SrB2C2 (#140) (T = 300 K) was studied in r²SCAN, where its κ_ph ∥ a equals 45 W/(m·K), its κ_L along b equals 45 W/(m·K) and its c-axis lattice thermal conductivity equals 15 W/(m·K).